DFT results

| formula | space group | method | DOS near E_F (about ±0.2 eV) [states/eV per atom] | average Fermi velocity [10⁵ m/s] |
|---|---|---|---|---|
| rock-salt InAs | Fm-3m | rMGGAC | 0.493 | 6.884 |